Simulation summary

the reaction Ti(CH3)(Cp)* → Ti(Cp)* + CH3* on Si-terminated C49-TiSi2(021) (axes a < c < b) / rev-vdW-DF2 / dTS(Ti-C), breaking bond 2.79 Å / transition-state imaginary-mode wavenumber with immobile slab atoms, sign dropped 122 cm-1 / total net Bader charge of the adsorbed species in the TS geometry 0.11 e / ZPE difference between transition state and initial state -0.03 eV
the reaction Ti(N(CH3)2)2(C2H4)Cl* → Ti(N(CH3)2)2Cl* + C2H4* on Al-terminated γ-TiAl(110) / rev-vdW-DF2 (remark: the program warned about an electronic state) / dTS(Ti-C), breaking bond 3.99 Å / transition-state imaginary-mode wavenumber with immobile slab atoms, sign dropped 166 cm-1 / total net Bader charge of the adsorbed species in the TS geometry -1.93 e / ZPE difference between transition state and initial state -0.07 eV
Ti(C2H4)I3* → TiI3* + C2H4* on Al-terminated Al3Ti(110) / rev-vdW-DF2 (remark: the program warned about an electronic state) / dTS(Ti-C), breaking bond 3.92 Å / transition-state imaginary-mode wavenumber with immobile slab atoms, sign dropped 40 cm-1 / total net Bader charge of the adsorbed species in the TS geometry -2.06 e / ZPE difference between transition state and initial state -0.02 eV